First-principles data

| Crystal | Space group | Case | Method | Result |
|---|---|---|---|---|
| δ-Al3Ni2 | P-3m1 | Sn substituting for Al (11-fold site), 1 in 18 | DFT-r2SCAN | a-axis lattice constant 4.017 Å; cell length c 4.910 Å; ⟨d⟩ from the doped site to its 11 NNs 2.742 Å; relative change in mean atomic volume 1.565 % |
| Rb4HfTe4 | I-42m | - | DFT-HSE06 | a-axis lattice constant 7.540 Å; cell length c 14.79 Å |
| ThHg3 | P63/mmc | Au substituting for Hg, 1 in 18 | DFT-r2SCAN | a-axis lattice constant 6.783 Å; cell length c 4.947 Å; ⟨d⟩ from the doped site to its 12 NNs 3.250 Å; relative change in mean atomic volume -0.623 % |
| Ca3ZrPd4 | #123 | Hf(Zr) defect, substitution level 1/4 | DFT-r2SCAN | a-axis lattice constant 3.429 Å; cell length c 14.28 Å; ⟨d⟩ from the doped site to its 8 NNs 2.799 Å; relative change in mean atomic volume -0.225 % |
| Ag2SnTiTe4 | #42 | - | DFT-r2SCAN | a-axis lattice constant 8.841 Å; length of lattice vector b 9.830 Å; cell length c 12.34 Å; ρ_calc 5.527 g/cc; average distance from each atom to its closest neighbor 2.708 Å; average distance d_avg from Ag to the 4 nearest atoms 2.819 Å |
| Cs2KVCl6 | #225 | Mn(V) defect, substitution level 1/4 | DFT-PBEsol | a-axis lattice constant 10.61 Å; ⟨d⟩ from the doped site to its 6 NNs 2.412 Å; relative change in mean atomic volume 0.555 % |
| Sr3Au9Ag2 | #12 | Zn(Au) defect (8-fold site), substitution level 1/18 | DFT-r2SCAN | a-axis lattice constant 14.64 Å; length of lattice vector b 9.673 Å; cell length c 4.630 Å; ⟨d⟩ from the doped site to its 8 NNs 2.749 Å; relative change in mean atomic volume -0.699 % |
| Ba4PoI4 | C2/m | - | DFT-r2SCAN | a-axis lattice constant 16.17 Å; length of lattice vector b 4.998 Å; cell length c 12.24 Å; ρ_calc 4.903 g/cc; average distance from each atom to its closest neighbor 3.481 Å; lattice parameter β (conventional cell) 119.9 ° |
| Ca2Pt2Cd | #71 | - | DFT-r2SCAN | a-axis lattice constant 4.440 Å; length of lattice vector b 5.885 Å; cell length c 8.522 Å; ρ_calc 8.691 g/cc; average distance from each atom to its closest neighbor 2.816 Å; shortest nearest-neighbor distance 2.652 Å |
| enargite (Cu3AsS4) | - | Hg(Cu) defect (site 1 of 2), substitution level 1/12 | DFT-r2SCAN | a-axis lattice constant 7.513 Å; length of lattice vector b 6.448 Å; cell length c 6.181 Å; ⟨d⟩ from the doped site to its 4 NNs 2.559 Å; relative change in mean atomic volume 3.422 % |
| Ga3AlP2Sb2 | #38 | - | DFT-r2SCAN | a-axis lattice constant 4.097 Å; length of lattice vector b 8.191 Å; cell length c 11.64 Å |
| ilmenite-type LiNbO3 | - | vanadium dopant on a Nb site, substitution level 1/8 | DFT-HSE06 | a-axis lattice constant 5.162 Å; cell length c 14.29 Å; ⟨d⟩ from the doped site to its 6 NNs 1.908 Å; relative change in mean atomic volume -1.387 % |
| TiVO4 | #11 | - | DFT-HSE06 | a-axis lattice constant 5.848 Å; length of lattice vector b 3.674 Å; cell length c 8.904 Å; ρ_calc 2.827 g/cc; average distance from each atom to its closest neighbor 1.762 Å; lattice parameter β (conventional cell) 91.45 ° |
| Ba2HfO4 | I4/mmm | - | DFT-PBEsol | a-axis lattice constant 4.150 Å; cell length c 13.40 Å; ρ_calc 7.441 g/cc; average distance from each atom to its closest neighbor 2.239 Å; shortest nearest-neighbor distance 2.075 Å |
| Mn8Si | #139 | - | DFT-PBEsol | a-axis lattice constant 7.365 Å; cell length c 3.480 Å; ρ_calc 8.226 g/cc; average distance from each atom to its closest neighbor 2.377 Å; shortest nearest-neighbor distance 2.344 Å |
| 1T-TiSe2 | - | Fe(Ti) defect, substitution level 1/9 | rev-vdW-DF2 | a-axis lattice constant 3.488 Å; cell length c 6.008 Å; ⟨d⟩ from the doped site to its 6 NNs 2.464 Å; relative change in mean atomic volume -1.528 % |